Computed values

At the harmonic transition-state theory on RPBE//rev-vdW-DF2 level, the reaction Ru(CH2CHCHCH2)(PhEt)* → Ru(CH2CHCHCH)(PhEt)* + H* on Ru(0001) precovered with 7.5 H per nm² (1.59 nm² cell, PhEt: ethylbenzene) (remark: the barrier may be far too high, as the path may not begin at the reactant's lowest pose; may be too fast, as any rise to the separated fragments isn't counted) shows a base-10 logarithm of the reaction probability per incident gas molecule at 300 °C, if not blocked by the layer of -9.0.